First-principles data

isolated slab with 8 metal-atom layers built from bulk ferroelectric Pca21 Hf0.5Zr0.5O2 in the (101) orientation, polar axis c, Hf and Zr in alternate planes, with 1 × (3 O replaced by 2 N) on each face per 37 Å² cell, faces named by its polarization as cut / r2SCAN on r2SCAN+rVV10 geometries (remark: not checked against measurements; the film left that phase as it relaxed, and what it became depends on the search) / excess energy normalised to surface area, averaged over both sides, taking the crystal and free NH3 and H2O at 0 K as zero 3.708 J/m² / energy measured from bulk monoclinic (P21/c) and reservoirs of free NH3 and H2O at 0 K 1119.4 meV per cation / difference in vacuum energy level, positively poled face minus negatively poled face 0.07 eV
a free-standing (001) film of 6 cation layers cut from polar orthorhombic (Pca21) ZrO2, polar axis c, with 1 × (O²⁻ added on the positive face and O²⁻ taken off on the negative face) per 27 Å² cell, faces named by its polarization as cut / one-shot HSE06 on r2SCAN+rVV10 orbitals and geometries (remark: not checked against measurements; the film left that phase as it relaxed, and what it became depends on the search) / surface excess energy per unit area relative to the parent crystal, averaged over both sides 1.276 J/m² / E_rel (reference: bulk monoclinic P21/c) 416.8 meV per cation